Computed values

elemental silicon-I, Sn-vacancy complex, charge 0, spin 1, about D3d symmetry, nucleus: Si with 3 Si at 2.35 to 2.40 Å and 1 Sn at 2.86 Å, with the most spin, mean of 6 alike by HSE06 hybrid DFT (remark: the ground state is unsure) → Voronoi spin population of the atom 0.195 electrons, local s-channel spin population (PAW-sphere projection) 0.017 electrons, p-projected spin magnetization within the atom's PAW sphere 0.072 electrons
wurtzite aluminium nitride, Si dopant on a N site, charge +2, spin 3/2, about C3v symmetry, nucleus: Al with 4 N at 1.85 to 1.94 Å and 1 Al at 2.61 Å, 4.6 Å from the atom with the most spin, mean of 3 alike by r2SCAN on HSE06 geometries → Voronoi spin population of the atom 0.010 electrons
zinc-blende gallium monoarsenide, vacant As site, charge 0, spin 1/2, about Cs symmetry, nucleus: Ga with 3 As at 2.50 to 2.63 Å and 1 Ga at 2.90 Å, 3.59 Å from the atom with the most spin, mean of 2 alike by DD-PBE0 on HSE06 geometries (remark: this charge is never the stable one) → Voronoi spin population of the atom 0.045 electrons
zinc-blende GeSi, P dopant on a Si site next to a H interstitial defect, an ordered alloy, charge +1, spin 1/2, about C3v symmetry, nucleus: Si with 4 Ge at 2.39 to 2.40 Å, 5.79 Å from the atom with the most spin, mean of 3 alike by DD-PBE0 on HSE06 geometries (remark: this charge is never the stable one) → Voronoi spin population of the atom 0.021 electrons
α-quartz SiO2 (P3221), P on Si's site next to interstitial O, charge 0, spin 1/2, about C2 symmetry, nucleus: Si with 4 O at 1.61 to 1.62 Å, 3.26 Å from the atom with the most spin, mean of 2 alike by DD-PBE0 on HSE06 geometries → Voronoi spin population of the atom 0.000 electrons
m-hafnium(IV) oxide, Mo interstitial defect, charge +2, spin 1, about Ci symmetry, nucleus: Hf with 7 O at 2.03 to 2.23 Å, 3.83 Å from the atom with the most spin, mean of 2 alike by DD-PBE0 on HSE06 geometries (remark: the ground state is unsure) → Voronoi spin population of the atom 0.005 electrons
4H-carborundum, vacant Si site next to an O interstitial defect, 4H polytype, charge +1, spin 1/2, on the hexagonal site of Si, about Cs symmetry, nucleus: Si with 4 C at 1.84 to 1.89 Å, 1.84 Å from the atom with the most spin, mean of 3 alike by DD-PBE0 on HSE06 geometries (remark: a lower, rearranged state exists) → Voronoi spin population of the atom 0.012 electrons
alpha-Al2O3 (R-3c), Ga on Al's site, charge +1, spin 1/2, about C1 symmetry, nucleus: Al with 6 O at 1.85 to 1.97 Å, 3.33 Å from the atom with the most spin by r2SCAN on HSE06 geometries → Voronoi spin population of the atom -0.002 electrons
3C-gallium monophosphide, vacant P site, charge 0, spin 1/2, about Cs symmetry, nucleus: P with 4 Ga at 2.35 to 2.39 Å, 4.54 Å from the atom with the most spin, mean of 2 alike by HSE06 hybrid DFT (remark: this charge is never the stable one) → Voronoi spin population of the atom 0.027 electrons, local s-channel spin population (PAW-sphere projection) 0.003 electrons, p-projected spin magnetization within the atom's PAW sphere 0.014 electrons, N_d↑ − N_d↓ in the atom's PAW sphere 0.001 electrons
C-type yttrium sesquioxide, vacant O site, charge -1, spin 1/2, about C1 symmetry, nucleus: Y with 6 O at 2.24 to 2.38 Å, 3.9 Å from the atom with the most spin by HSE06 hybrid DFT → Voronoi spin population of the atom 0.088 electrons, local s-channel spin population (PAW-sphere projection) 0.003 electrons, p-projected spin magnetization within the atom's PAW sphere 0.013 electrons, N_d↑ − N_d↓ in the atom's PAW sphere 0.043 electrons, f-electron spin density integrated over the atomic PAW sphere 0.003 electrons
beta-Si3N4 (P63/m), Ti on Si's site, charge -2, spin 1, about Cs symmetry, nucleus: Ti with 5 N at 1.96 to 2.67 Å, part of the defect and with the most spin by DD-PBE0 on HSE06 geometries → Voronoi spin population of the atom 1.469 electrons
beta-Ga2O3 (C2/m), Fe on Ga's site, charge +1, spin 2, on the Ga site with 6 O at a mean 2.00 Å, about C1 symmetry, nucleus: Fe with 6 O at 1.84 to 2.16 Å, part of the defect and with the most spin by r2SCAN on HSE06 geometries (remark: the ground state is unsure) → Voronoi spin population of the atom 3.445 electrons
indium gallium zinc oxide (InGaZnO4) (P2/m, no. 10), Al dopant on a Ga site next to a F interstitial defect, Ga and Zn ordered in rows, charge +2, spin 3/2, about C1 symmetry, nucleus: F with 1 Al at 1.84 Å and 2 Zn at 2.01 to 2.03 Å, part of the defect, 2.28 Å from the atom with the most spin by PBEsol on HSE06 geometries → Voronoi spin population of the atom 0.030 electrons
rutile tin(IV) oxide, oxygen–tin divacancy, charge -1, spin 1/2, about C1 symmetry, nucleus: Sn with 6 O at 1.93 to 2.13 Å, 2.09 Å from the atom with the most spin by DD-PBE0 on HSE06 geometries → Voronoi spin population of the atom -0.005 electrons
hafnium zirconate (HfZrO4) (Pc, no. 7), F dopant on an O site next to a vacant O site, polar orthorhombic phase, Hf and Zr in alternate (001) planes, charge 0, spin 1/2, on the O site with 2 Hf and 1 Zr at a mean 2.11 Å and the O site with 2 Hf and 2 Zr at a mean 2.19 Å, about C1 symmetry, nucleus: Hf with 5 O at 2.09 to 2.22 Å and 1 F at 2.19 Å, 3.21 Å from the atom with the most spin by HSE06 hybrid DFT → Voronoi spin population of the atom 0.174 electrons, p-projected spin magnetization within the atom's PAW sphere 0.003 electrons, N_d↑ − N_d↓ in the atom's PAW sphere 0.121 electrons